DFT results

Cu3Au-type Pd₃Sn (+2% isotropic strain within the (110) plane) was studied in r²SCAN (remark: without LO-TO splitting), where its highest zone-center phonon equals 199 cm⁻¹. Fe3Al2Pb (P-6m2) was studied in PBEsol+SOC, where its magnetic moment equals 0.91 μB per atom.